First-principles data

crystal; symmetry; case; theory; result
MgZn7S7Te; P1, #1; neutral sulfur monovacancy (VS) (site 3 of 7), supercell size: 32 atoms, reference: pure elements; r²SCAN; energy of formation 4.0 eV
CoNi2Ga6; P-3m1, #164; nickel-site iron (FeNi), 1 in every 8 substituted; r2SCAN+rVV10; energy of substitution 1.2 eV
PdNiCu; I4mm, #107; -; GGA-PBEsol; "longitudinal acoustic velocity (polycrystalline average) 5.242 km/s; transverse sound velocity v_t of the polycrystalline aggregate 2.542 km/s; θ_D from elastic constants 369.8 K"
SrCaGe2N2; P21/m, #11; -; LDA; density of states within about 0.4 eV of the Fermi energy 0.187 states/eV per atom